LaLuO$_3$ (lanthanum lutetium oxide) (R-3, #148), (0001) surface plane, d$_{slab}$ = 10.2 Å by PBEsol -> ionization energy 2.54 eV
antifluorite magnesium germanide (110) surface, d$_{slab}$ = 13.5 Å by MGGAC -> ionization energy 4.26 eV
CdAs$_2$ (cadmium diarsenide) (P4$_1$2$_1$2, #92), (001) surface plane, d$_{slab}$ = 5.1 Å by TASK -> ionization energy 4.64 eV
CaYAgS$_3$ (010) surface (P2$_1$/m, #11), d$_{slab}$ = 7.8 Å by r2SCAN+SOC -> ionization energy 5.40 eV
CsBeF$_3$ (001) surface (P2$_1$2$_1$2$_1$, #19), d$_{slab}$ = 12.9 Å by PBEsol -> ionization energy 7.16 eV
CdHgS2 (Pna21), (100) surface, 7.2 Å film by sX-LDA -> ionization energy 6.39 eV
HfPtS$_3$Se (Pm, #6), 2D sheet, 1-layer by HSE03 (remark: doubtful) -> ionization energy 6.48 eV
Lu$_2$O$_2$Se (lutetium oxyselenide) (P6$_3$/mmc, #194), (11-20) surface plane, d$_{slab}$ = 5.6 Å by r2SCAN+D3(BJ) -> ionization energy 5.21 eV
CaZrO$_3$ (calcium zirconate) (R3c, #161), (11-20) surface plane, d$_{slab}$ = 8.4 Å by PBEsol -> ionization energy 6.00 eV
Rh2O3 (Pbcn), (100) surface, 7.2 Å film by HSE06 -> ionization energy 5.53 eV
FrOsF$_6$ (11-20) surface (R-3, #148), d$_{slab}$ = 12.1 Å by HSE06 -> ionization energy 8.47 eV
Sc$_4$O$_5$ (001) surface (I4/m, #87), d$_{slab}$ = 4.3 Å by HSE06 -> ionization energy 2.81 eV
Y$_2$Te$_3$ (yttrium(III) telluride) (Fddd, #70), (001) surface plane, d$_{slab}$ = 12.9 Å by vdW-DF3-opt2 -> ionization energy 5.20 eV
RaGaAs (11-20) surface (P3m1, #156), d$_{slab}$ = 13.1 Å by HISS -> ionization energy 3.10 eV
CsHSe (P21/m), (010) surface, 11.1 Å film by LDA -> ionization energy 4.38 eV
ordered Sr$_{0.5}$Ca$_{0.5}$Te$_2$ (100) surface (P4/nbm, #125), d$_{slab}$ = 13.7 Å by sX-LDA -> ionization energy 5.09 eV
BaZrPd$_2$Sb$_2$ (11-20) surface (P-3m1, #164), d$_{slab}$ = 9.1 Å by HSE06 -> ionization energy 3.67 eV
CdHg2SSe2 (Cmc21), (100) surface, 12.8 Å film by PBEsol -> ionization energy 5.59 eV
BaPdS$_2$, (110) surface slab, ca. 11 Å thick, outermost barium exchanged for calcium by PBEsol -> ionization energy 4.26 eV
Sb$_6$Se$_2$Te$_7$ (Cm, #8), 2D sheet, 1-layer by r2SCAN+D3(BJ) (remark: doubtful) -> ionization energy 5.07 eV
BaCdAsF (100) surface (P4/nmm, #129), d$_{slab}$ = 10.9 Å by WC -> ionization energy 3.44 eV
CsAlSe$_2$ (001) surface (C2/c, #15), d$_{slab}$ = 11.1 Å by PBEsol -> ionization energy 5.20 eV
K$_5$H$_3$F$_2$ (110) surface (C2/m, #12), d$_{slab}$ = 14.6 Å by LDA -> ionization energy 3.68 eV
Bi$_2$Te$_2$Se (100) surface (P2$_1$/m, #11), d$_{slab}$ = 12.3 Å by HISS -> ionization energy 5.56 eV